According to r²SCAN+rVV10, InSn8 (Ima2) (NSP calculation) has a theoretical direct gap Eg^dir of 0.53 eV.

At the r2SCAN level, PaRhGa2 (Cmcm) shows a density of 10.93 g/cm³, an energy relative to competing phases of 27 meV atom⁻¹, a cohesive energy (E_coh) of 5.07 eV per atom and a D(EF) of 0.36 per eV per atom.

At the r2SCAN level, Li2IrAu (Imm2) shows a largest site-resolved magnetic moment of 0.45 μB, a magnetization of 0.09 T, an abs((N_↑ − N_↓)/(N_↑ + N_↓)) at EF of 2 % and an energy of the lowest non-ferromagnetic order relative to the ferromagnetic state of 7.9 meV per magnetic atom.

According to PBEsol, Ba2Ru2Ge (Immm) (wavelength: 633, thickness: 10) has a lowest of the three principal plasma energies of 1.54 eV, a middle principal plasma frequency normalised by the highest of 0.89, a spectral reflectance at 633 nm of 56 %, a localized surface plasmon resonance quality factor −ε1/ε2 at 633 nm of 0.11, a lightness in CIE L*a*b* colour space of 79 and a red–green coordinate a* of 2.

At the r²SCAN+D4 level, AlTeBr7 (P213) shows an atomic volume of 37.7 A^3/atom.

According to r²SCAN, from the optical spectrum, C14 ZrAl2 has a free-carrier plasma energy of 2.26 eV.

At the r²SCAN+rVV10, from the Fermi surface level, Li3SrNi3N3 (Pmm2) shows a direction-averaged plasma frequency of 5.00 eV.

At the PBEsol level, V7Pt (Pm-3) shows a room-temperature resistivity of 57.2 μΩ·cm.